Q: What does PBEsol give for the (100) tetragonal HfNi2B2 surface (space group I4/mmm, tetragonal) (thickness t = 6.8 Å)?
A: The work function is 4.57 eV.

Task: estimate the PBEsol result for a neutral O vacancy (V_O) in orthorhombic Zr6NO2 (space group Pnnm, orthorhombic) (36-atom simulation cell, with respect to the elemental phases).
Answer: formation energy 5.70 eV

Q: What does vdW-DF-C09 give for tetragonal Co4Ni (space group I4/m, tetragonal)?
A: The density of states within about 0.2 eV of the Fermi level is 1.059 states/eV per atom, the spin polarisation near the Fermi level is -68.39 % and the largest spin moment on one atom is 1.572 μB.

Task: estimate the r2SCAN+D3(BJ)-ATM+SOC result for a neutral Ta vacancy (V_Ta) in tetragonal TiTaCu2Ge4 (space group P4mm, tetragonal) (32-atom simulation cell).
Answer: density of states within about 0.4 eV of the Fermi level 0.355 states/eV per atom

Q: What does HSE06 give for the (11-20) surface of CsLuTe2 (space group R-3m) (4.4 Å film)?
A: The computed band gap is 2.97 eV.

Task: estimate the HSE06 result for the (110) tetragonal TaCoAl2 surface (space group P4/mmm, tetragonal) (thickness t = 12.0 Å).
Answer: magnetic moment 0.26 μB/atom

Q: What does r2SCAN give for monoclinic ordered Sn0.25Ge0.5Si0.25S2 (space group P2, monoclinic)?
A: The electron effective mass is 0.90 m_e.

Q: What does PBEsol give for tetragonal ordered Ba2As0.5P0.5 (space group P4/mmm, tetragonal)?
A: The volume is 37.0 Å³/atom.